WTiC2 [P31m] | DFT-LDA (remark: doubtful: it includes the strain energy of another functional's geometry) | energy of formation 0.01 eV per atom
In5Al2N2P5 [Imm2], neutral antisite phosphorus on the nitrogen sublattice (P_N) (next to 2 Al and 2 In), supercell size: 28 atoms, reference: pure elements | DFT-LDA (remark: doubtful: it includes the strain energy of another functional's geometry) | defect formation energy -0.01 eV
TiRuRhZn [P4mm] | PET-MAD-S 1.6 (machine-learned potential) | elastic constant C44 75.76 GPa | Poisson's ratio (Hill average) 0.307 | longitudinal speed of sound in a polycrystal 5.625 km/s | transverse speed of sound in a polycrystal 2.967 km/s | elastic Debye temperature 410.2 K
ordered Sc0.5In0.375Al0.125N [Pm], neutral nitrogen monovacancy (V_N) (next to 2 Al, 3 In and 1 Sc), supercell size: 32 atoms, reference: pure elements | HSE (remark: doubtful: it includes the strain energy of another functional's geometry) | defect formation energy 2.47 eV
(010)-oriented ZrNiGe surface [Pnma], 5.8 Å slab | HSE | density of states within about 0.2 eV of the Fermi level 0.508 states/eV per atom
RbKAuAs [Ama2], (110) surface, 9.7 Å film | HSE (remark: doubtful: it includes the strain energy of another functional's geometry) | surface energy 0.50 J/m²
ZrSnSe4 [C2/m], two-dimensional (2D) nanosheet, 2L | WC | density of states within about 0.2 eV of the Fermi level 0.265 states/eV per atom
Ag2SiTe3 [Imm2], (010) surface, 12.9 Å film | SCAN | work function 4.79 eV